First-principles data

crystal	symmetry	case	theory	remark	result
SrTeO4	P2/c	(010) surface, 6.0 Å film	HISS	-	calculated minimum vertical band gap 4.860 eV
BaSrPt	F-43m	-	HSE12	doubtful	calculated HOMO-LUMO gap 0.168 eV